First-principles data

1. cubic Co₅ZnO₈ (space group F-43m, No. 216): MACE-MPA-0 (machine-learned potential) shear modulus (Hill average) 59.52 GPa, Young's modulus (Hill average) 158.1 GPa, elastic constant C11 211.5 GPa, elastic constant C12 124.6 GPa, elastic constant C44 73.50 GPa, highest zone-centre vibration of the computed cell 632.7 cm⁻¹
2. monoclinic AgAu₄In₅ (space group Pm, No. 6): PET-MAD-S 1.6 (machine-learned potential) shear modulus (Hill average) 11.60 GPa, Young's modulus (Hill average) 32.59 GPa, highest zone-centre vibration of the computed cell 165.2 cm⁻¹, Poisson's ratio (Hill average) 0.404, longitudinal speed of sound in a polycrystal 2.555 km/s, transverse speed of sound in a polycrystal 1.024 km/s